{"formula": "Cs2TcCl4I2", "sg": "I4/mmm, no. 139", "case": "neutral vacancy on the Cs sublattice, 36-atom cell", "xc": "HSE12", "electronic DOS in a window of about ±0.4 eV centered on the Fermi energy [states/eV per atom]": 0.302}
{"formula": "Mg4Pd3", "sg": "R-3, no. 148", "case": "neutral interstitial H atom, 28-atom cell", "xc": "hybrid DFT (HSE06)", "electronic DOS in a window of about ±0.4 eV centered on the Fermi energy [states/eV per atom]": 0.304}
{"formula": "Zr4AlAs", "sg": "P4/mcc", "case": "neutral N interstitial, 24-atom cell", "xc": "DFT (r2SCAN)", "electronic DOS in a window of about ±0.4 eV centered on the Fermi energy [states/eV per atom]": 0.621}
{"formula": "Ca5Mg", "sg": "P-62m, no. 189", "xc": "hybrid DFT (HSE06)", "electronic DOS in a window of about ±0.4 eV centered on the Fermi energy [states/eV per atom]": 0.827}
{"formula": "MnFe3Zn2Al2", "sg": "Fmmm, no. 69", "xc": "DFT-PBEsol", "electronic DOS in a window of about ±0.4 eV centered on the Fermi energy [states/eV per atom]": 0.664, "spin polarization near the Fermi level [%]": -47.12, "G_VRH [GPa]": 63.13, "Hill-averaged Young's modulus [GPa]": 166.3, "highest zone-center phonon frequency of the computed cell [cm-1]": 364.2, "maximum atom-resolved spin moment [μ_B]": 2.624}
{"formula": "Sr2PtCu3Ge4", "sg": "C222", "xc": "DFT-PBEsol", "electronic DOS in a window of about ±0.4 eV centered on the Fermi energy [states/eV per atom]": 0.441}
{"formula": "L12 VRh3", "case": "Sn on the Rh site, 1 in 24", "xc": "hybrid DFT (HSE06)", "remark": "doubtful: the average over energy may be far from the value at the Fermi level itself, and can even change the other way", "electronic DOS in a window of about ±0.4 eV centered on the Fermi energy [states/eV per atom]": 0.433}
{"formula": "Li2ZnSi", "sg": "P-3m1, no. 164", "case": "Ga on the Zn site, 1 in 18", "xc": "DFT-PBEsol", "electronic DOS in a window of about ±0.4 eV centered on the Fermi energy [states/eV per atom]": 0.087}
{"formula": "La6Ag3Au", "sg": "Amm2", "xc": "BEEF-vdW", "electronic DOS in a window of about ±0.4 eV centered on the Fermi energy [states/eV per atom]": 1.311, "excess enthalpy over a mechanical mixture of I4/mmm La3Au2 and I4/mmm La3Ag2 [meV per atom]": -0.627}
{"formula": "CoPt7", "sg": "Fm-3m, no. 225", "case": "Ir on the Co site, 1 in 4", "xc": "DFT (r2SCAN)", "remark": "doubtful", "electronic DOS in a window of about ±0.4 eV centered on the Fermi energy [states/eV per atom]": 1.097, "spin polarization near the Fermi level [%]": -13.68, "cell spin magnetic moment [μ_B]": 17.13}
{"formula": "VGe2", "sg": "P6_222, no. 180", "xc": "SCAN", "electronic DOS in a window of about ±0.4 eV centered on the Fermi energy [states/eV per atom]": 0.506}
{"formula": "Sc6IrAg5", "sg": "Immm, no. 71", "case": "Pt on the Ag site (site 1 of 3), 1 in 10", "xc": "hybrid DFT (HSE06)", "electronic DOS in a window of about ±0.4 eV centered on the Fermi energy [states/eV per atom]": 0.526}
{"formula": "Nb2Mn3Rh", "sg": "P6_3/mmc, no. 194", "xc": "DFT-PBEsol", "electronic DOS in a window of about ±0.4 eV centered on the Fermi energy [states/eV per atom]": 1.102}
{"formula": "Mo3ReS6Se2", "sg": "Imm2, no. 44", "case": "vanadium on the Mo site (next to 6 S), 1 in 6", "xc": "r2SCAN+D3(BJ)", "electronic DOS in a window of about ±0.4 eV centered on the Fermi energy [states/eV per atom]": 0.246}
{"formula": "OsSi", "sg": "Pm-3m, no. 221", "case": "neutral vacancy on the Os sublattice, 32-atom cell", "xc": "hybrid DFT (HSE06)", "electronic DOS in a window of about ±0.4 eV centered on the Fermi energy [states/eV per atom]": 0.157}
{"formula": "Cr2Ti3NbN6", "sg": "P3m1", "xc": "DFT (r2SCAN)", "electronic DOS in a window of about ±0.4 eV centered on the Fermi energy [states/eV per atom]": 0.340, "spin polarization near the Fermi level [%]": -5.47, "maximum atom-resolved spin moment [μ_B]": 2.479}